Simulation summary

formula, system, functional, remark, incorporation energy ΔE (exothermic negative) [eV]
bare GaSb(110), "reaction Zn (adatom) + Ga (top layer) → Zn (top layer) + Ga (adatom) (incorporation of an adatom), in-plane supercell area 1.58 nm²", HSE06-D3(BJ)//r2SCAN+rVV10, not checked against measurements; includes a rearrangement of the surface, -0.20
"clean Si(001)-2x1, As top layer", "reaction Ga (adatom) + As (top layer) → Ga (top layer) + As (adatom) (incorporation of an adatom), in-plane supercell area 2.36 nm²", HSE06-D3(BJ)//r2SCAN+rVV10, not checked against measurements, 0.25
bare GaSb(110), "reaction In (adatom) + Ga (top layer) → In (top layer) + Ga (adatom) (incorporation of an adatom), in-plane supercell area 1.58 nm²", HSE06-D3(BJ)//r2SCAN+rVV10, not checked against measurements; includes a rearrangement of the surface, 0.30